{"formula": "Sc in place of one Si atom 2.8 Å below the Si/Ti-terminated C54-TiSi2(131) surface", "case": "axes a < b < c", "xc": "BEEF-vdW on rescaled rev-vdW-DF2 geometries", "remark": "the same calculation in rev-vdW-DF2 missed its lab check on pure metals", "ΔE_sub (Sc from Sc(s), Si to Si(s)) [eV]": 0.98, "E_segr from a like site at 4.6 Å depth to this site (negative if exothermic) [eV]": -0.08}
{"formula": "Ti substituted for one N atom 2.1 Å below the TiN(100) surface", "case": "off-site relaxation of Ti", "xc": "BEEF-vdW on rescaled rev-vdW-DF2 geometries", "remark": "the same calculation in rev-vdW-DF2 missed its lab check on pure metals; metastable, as a structure with a displaced host atom lies over 1 eV lower", "E_sub(Ti_N), references solid Ti and gaseous NH3 − 3/2 H2 [eV]": 8.71}
{"formula": "Ru(10-11) slab with a single H-for-Ru substitution at 0.3 Å depth", "case": "H against the vacancy wall, formation of the vacancy counted", "xc": "RPBE on rescaled rev-vdW-DF2 geometries", "remark": "the same calculation in rev-vdW-DF2 missed its lab check on pure metals; metastable, as the impurity lies lower away from the site", "substitution energy of H for Ru, H from gaseous ½ H2, Ru returned to solid Ru [eV]": 0.85, "E_segr from a like site at 4.4 Å depth to this site (negative if exothermic) [eV]": -1.64}
{"formula": "substitutional Mn atom in the top layer of Cu(100)", "xc": "BEEF-vdW on rescaled rev-vdW-DF2 geometries", "remark": "the same calculation in rev-vdW-DF2 missed its lab check on pure metals", "ΔE_subst with atomic Mn(g) as source and Cu(s) as sink [eV]": -2.89, "E_segr from a like site at 5.4 Å depth to this site (negative if exothermic) [eV]": 0.11}
{"formula": "Hf_Al in RuAl(110) (Al/Ru-terminated, site depth 4.2 Å)", "xc": "rev-vdW-DF2", "remark": "this method missed its lab check on pure metals", "ΔE_sub (Hf from Hf(s), Al to Al(s)) [eV]": -0.42}
{"formula": "one Zr atom filling a single Si vacancy 3.8 Å beneath the Co/Si-terminated (110) facet of CoSi2", "xc": "rev-vdW-DF2", "remark": "this method missed its lab check on pure metals", "ΔE_sub (Zr from Zr(s), Si to Si(s)) [eV]": 0.40}
{"formula": "one Ir atom filling a single Ti vacancy 3.8 Å beneath the Si/Ti-terminated (0001) facet of Ti5Si3", "xc": "r2SCAN+rVV10 on rescaled rev-vdW-DF2 geometries", "remark": "the same calculation in rev-vdW-DF2 missed its lab check on pure metals; the slab may have a lower magnetic state", "ΔE_sub (Ir from Ir(s), Ti to Ti(s)) [eV]": -0.27}
{"formula": "Pt in place of one Ni atom 0.1 Å below the Ni/Si-terminated NiSi(010) surface", "case": "axes b < a < c", "xc": "r2SCAN+rVV10 on rescaled rev-vdW-DF2 geometries", "remark": "the same calculation in rev-vdW-DF2 missed its lab check on pure metals", "incorporation energy of Pt in place of Ni with respect to crystalline Pt and ferromagnetic crystalline Ni [eV]": -0.64, "E_segr from a like site at 5.0 Å depth to this site (negative if exothermic) [eV]": -0.37}
{"formula": "single Hf_Si substitution 0.6 Å below the Si-terminated (10-11) surface of hexagonal MoSi2", "xc": "BEEF-vdW on rescaled rev-vdW-DF2 geometries", "remark": "the same calculation in rev-vdW-DF2 missed its lab check on pure metals", "ΔE_sub (Hf from Hf(s), Si to Si(s)) [eV]": -0.20, "E_segr from a like site at 4.5 Å depth to this site (negative if exothermic) [eV]": -1.66}